bilayer of PtSSe (Se-Pt-S from the bottom) on H-MoTe2 in AbA AcB stacking, site order bottom to top, uppercase = anion, coherently strained layers by rev-vdW-DF2 (remark: not checked against measurements) => ΔV (top vacuum − bottom vacuum) -803.2 mV
a bilayer of SnSSe (Se-Sn-S from the bottom) on GaSe in AbbA CaB stacking, sites lettered from the bottom, anions in capitals, strained to a common lattice by HSE06-D3(BJ) on r²SCAN+rVV10 geometries (remark: not checked against measurements) => ΔV (top vacuum − bottom vacuum) -316.7 mV
a bilayer of boron phosphide on MoSSe (Se-Mo-S from the bottom) in AbA Bc stacking, sites lettered from the bottom, anions in capitals, strained to a common lattice by optB86b-vdW (remark: not checked against measurements) => ΔV (top vacuum − bottom vacuum) -520.7 mV, interlayer shear mode of rigid layers 28.6 cm-1, LB mode frequency (rigid-layer approximation) 58.7 cm-1
AcBbA BcCaB-stacked bilayer Ga<sub>2</sub>Te<sub>3</sub> (α-In<sub>2</sub>Se<sub>3</sub> structure) with the tetrahedral sides facing each other, stacking listed bottom to top, anions in uppercase by optB86b-vdW (remark: not checked against measurements; rough, as the gap is nearly or fully closed; a layer's own planes slip at some shifts, so it may keep its form only by symmetry) => ΔV (top vacuum − bottom vacuum) -17.7 mV, interlayer shear mode of rigid layers 11.3 cm-1, LB mode frequency (rigid-layer approximation) 18.9 cm-1, ⟨φ⟩_top − ⟨φ⟩_bottom (layer averages of the electrostatic potential at the atoms) -22.0 mV
WSSe/WSSe bilayer (AbA BcB, bottom layer Se-W-S, top layer S-W-Se, both read upward), layers pressed together at 2 GPa, registry given from bottom to top, anions as capital letters by optB86b-vdW (remark: not checked against measurements) => ΔV (top vacuum − bottom vacuum) -100.3 mV, interlayer shear mode of rigid layers 21.3 cm-1, LB mode frequency (rigid-layer approximation) 37.0 cm-1, energy difference between the two topmost valence bands at K 109 meV, ⟨φ⟩_top − ⟨φ⟩_bottom (layer averages of the electrostatic potential at the atoms) -99.2 mV
two-layer HfSSe on SnS<sub>2</sub> heterostructure in the AbC AcB stacking, with S-Hf-Se sequence from the bottom in the top layer, site order bottom to top, uppercase = anion, coherently strained layers by optB86b-vdW (remark: not checked against measurements) => ΔV (top vacuum − bottom vacuum) 53.6 mV, interlayer shear mode of rigid layers 13.6 cm-1, LB mode frequency (rigid-layer approximation) 30.6 cm-1
antiparallel bilayer of H-WTe2 on HfS2 in AbC BaB stacking, site order bottom to top, uppercase = anion, coherently strained layers by HSE06-D3(BJ) on r²SCAN+rVV10 geometries (remark: not checked against measurements; rough, as the gap is nearly or fully closed) => ΔV (top vacuum − bottom vacuum) -7.4 mV
PtSSe (Se-Pt-S from the top) on PtSe<sub>2</sub> halfway between AbC AcB and AbC BaC stacking, site order bottom to top, uppercase = anion, coherently strained layers by HSE06-D3(BJ) on r²SCAN+rVV10 geometries (remark: not checked against measurements) => ΔV (top vacuum − bottom vacuum) 640.6 mV
a parallel bilayer of GaSe-type AlSe on HfSe2 in AbC AbbA stacking, sites lettered from the bottom, anions in capitals, strained to a common lattice by HSE06-D3(BJ) on r²SCAN+rVV10 geometries (remark: not checked against measurements) => ΔV (top vacuum − bottom vacuum) 53.9 mV
PtSSe-on-SnS<sub>2</sub> bilayer, AbC BcA stacked, with the PtSSe layer ordered Se-Pt-S upward, site order bottom to top, uppercase = anion, coherently strained layers by HSE06-D3(BJ) on r²SCAN+rVV10 geometries (remark: not checked against measurements) => ΔV (top vacuum − bottom vacuum) -773.8 mV
bilayer of GaSe-type Ga2SSe (Se-Ga-Ga-S from the bottom) on PtSe2 in AbC AccA stacking, site order bottom to top, uppercase = anion, coherently strained layers by rev-vdW-DF2 (remark: not checked against measurements) => ΔV (top vacuum − bottom vacuum) -15.6 mV, interlayer shear mode of rigid layers 15.2 cm-1, LB mode frequency (rigid-layer approximation) 25.5 cm-1
a bilayer of GaSe-type Ga2SeTe (Se-Ga-Ga-Te from the bottom) on SnSe2 midway between AbC AbbA and AbC BccB stacking, sites lettered from the bottom, anions in capitals, strained to a common lattice by optB86b-vdW (remark: not checked against measurements; rough, as the gap is nearly or fully closed) => ΔV (top vacuum − bottom vacuum) 505.5 mV